{"formula": "W-O bond breaking by HF2⁻(aq) in WO3 modeled as a WO2(OH)-OWO2OH cluster", "case": "6 further explicit waters, etchant at 1 mol/L, a path on which the metal first binds the new group", "xc": "PBE0-D3(BJ)/SMD//B3LYP-D4", "remark": "this method missed its lab check; includes the metal's uptake of water; the metal may hold too few waters; forms with a further bridge, which can be much lower, were left out", "ΔG(separated reactants → product complex) at 25 °C [kJ mol⁻¹]": -56.1}
{"formula": "Al2O3 on GaN(0001)", "case": "O atom (bonded to 1 H at 0.99 Å and 2 Al at 1.86 to 1.87 Å; bonded to the added H; 1.3 Å into the amorphous Al2O3 from the interface at the N face (000-1) of GaN) at interstitial H (charge +1; 2.1 Å into the amorphous Al2O3 from the interface at the N face (000-1) of GaN) in a stack", "xc": "r²SCAN ΔSCF on HSE06 geometries", "remark": "atoms' shifts narrowly missed their lab check; one small model of the interface; the glass has partly ordered; includes a wider rearrangement of the stack", "O 1s CLS vs. mean BE inside defect-free a-Al2O3 [eV]": 1.98}
{"formula": "atomic O on tetragonal-phase WSi2(112), Si termination, precovered by 12.9 O per nm²", "case": "1.24 nm² cell", "xc": "optB88-vdW//rev-vdW-DF2", "remark": "the same calculation in rev-vdW-DF2 missed its lab check on clean surfaces; the surface itself rearranges; the layer rearranges into a higher form than its reference, and a lower one may exist; may include a further rebuilding of the surface", "formation energy relative to H2O(g) and H2(g) [eV]": -1.20, "adsorption energy difference from the bare surface (positive if weaker) [eV]": -0.13}
{"formula": "AlSb", "case": "substitutional Fe on the Al site, neutral, 5 unpaired electrons, 1e20 defects/cm³", "xc": "r²SCAN + T-matrix and Boltzmann transport", "remark": "this method missed its lab check; leaves out scattering by the defect's spin or reorientation", "average phonon-defect scattering rate at 0.5 THz due to force-constant changes only [ns⁻¹]": 0.033, "average phonon-defect scattering rate at 1 THz due to force-constant changes only [ns⁻¹]": 0.61, "average phonon-defect scattering rate at 1.5 THz due to force-constant changes only [ns⁻¹]": 5.0, "average phonon-defect scattering rate at 2 THz due to force-constant changes only [ns⁻¹]": 14, "average phonon-defect scattering rate at 3 THz due to force-constant changes only [ns⁻¹]": 27}